Within RPBE, hexagonal Zr6NiTe2 in P-62m, #189 (+2.4% biaxial strain in the (0001) plane) is found to have a DOS near E_F (about ±0.2 eV) of 0.726 states/eV per atom, a ΔE vs. the undeformed cell of 14.49 meV per atom and a direction-averaged in-plane stress σ_ip (positive for tension) of 4.145 GPa.